At the PBEsol on HSE06 geometries level, a complex of a N vacancy and B-site Mg in c-BN (charge -1, spin 1/2, about Cs symmetry, nucleus: B with 4 N at 1.54 to 1.57 Å, 2.45 Å from the atom with the most spin, mean of 2 alike) shows an isotropic ¹¹B hyperfine coupling constant of 19.2 MHz, a ¹¹B anisotropic hyperfine constant b (A∥ = a + 2b) of 1.97 MHz, a ¹¹B nuclear quadrupole coupling eQV_zz/h of -0.20 MHz and a site spin magnetisation (Voronoi-cell integration) of 0.020 electrons.